formula & space group & theory & width of the hyperbolic region [eV] & average interband contribution to Im(ε) in the 800–2500 nm range \\
\hline
TmCo4B & P6/mmm & r2SCAN & 0.00 & 48 \\
AuNiZr & I4mm, No. 107 & r2SCAN & 0.00 & 11 \\
RuLaCa$_{2}$ & Cmcm, No. 63 & r2SCAN+rVV10 & 0.00 & 27 \\
PdRhLaGe$_{2}$ & P4/nmm, No. 129 & r2SCAN & 0.00 & 41 \\
Al$_{2}$GaNi$_{6}$ & P-3m1, No. 164 & r2SCAN & 0.00 & 31 \\
Sr2Pd3Ga5 & Ibam & r2SCAN & 0.00 & 47 \\
Zn$_{5}$PdSc$_{6}$ & Cmmm, No. 65 & r2SCAN & 0.00 & 21 \\
Ga$_{3}$Au$_{5}$Ba & Cmcm, No. 63 & r2SCAN & 0.00 & 48 \\